r²SCAN run on La₆Ge₃S₁₄ (P3, trigonal) finished: average volume per atom = 24 Å³/atom
r²SCAN run on Ca₂MgMoO₆ (P2₁/c, monoclinic) finished: average volume per atom = 11 Å³/atom
r²SCAN run on Ca₃WN₄ (Pnma, orthorhombic) finished: average volume per atom = 15 Å³/atom
r2SCAN+rVV10 run on Ag₃NbTe₄ (P4̄3m, cubic) finished: average volume per atom = 32 Å³/atom